DFT results

A Ga interstitial in hexagonal B₂Nb (space group P6/mmm, hexagonal) was studied in PBEsol on r2SCAN geometries (remark: not checked against measurements; it pushes an atom of B off its site), where its E_sol(Ga) vs. bulk Ga equals 8.35 eV. Within r2SCAN, a Ti-on-Al substitution in cubic AlSc (space group Pm3̄m, cubic) (remark: not checked against measurements) is found to have a Ti impurity formation energy, referenced to bulk Ti and bulk Al of 0.25 eV.